First-principles data

We ran PBEsol on Ca₂CdC₃N₆ [#12] and found that its mean electronic dielectric constant ε∞ is 3.795 and its static refractive index n(0) averaged over directions is 1.948.
When Na₃LiBrCl₃ [#160] is calculated with PBE, the mean electronic dielectric constant ε∞ is 2.229, the static refractive index n(0) averaged over directions is 1.493 and the Δn (ne − no) is 0.002.
When cesium hexafluorostannate [#164] is calculated with r²SCAN, the mean electronic dielectric constant ε∞ is 2.124, the static refractive index n(0) averaged over directions is 1.458 and the Δn (ne − no) is -0.017.
When In₃GaO₆ [#146] is calculated with PBEsol, the mean electronic dielectric constant ε∞ is 4.988 and the static refractive index n(0) averaged over directions is 2.233.
When titanium dioxide [#137] is calculated with PBE, the mean electronic dielectric constant ε∞ is 7.863, the static refractive index n(0) averaged over directions is 2.804 and the Δn (ne − no) is -0.479. In experiments on TiO2 (anatase, I41/amd), the refractive index is 2.54 (at 550 nm, mean over crystal directions). In experiments on TiO2 (rutile, P42/mnm), the electronic permittivity is 7.37 (weighted mean over directions) and the size of the birefringence is 0.287 (at 589 nm).
When Ge₃Si₃N₈ [#5] is calculated with PBEsol, the mean electronic dielectric constant ε∞ is 5.236.
We ran PBEsol on In₂AlGa₃N₆ [#1] and found that its mean electronic dielectric constant ε∞ is 6.384 and its static refractive index n(0) averaged over directions is 2.527.
When Cs2AgGaF6 [Fm-3m] is calculated with PBE, the mean electronic dielectric constant ε∞ is 2.582, the static refractive index n(0) averaged over directions is 1.607 and the Δn (ne − no) is 0.000.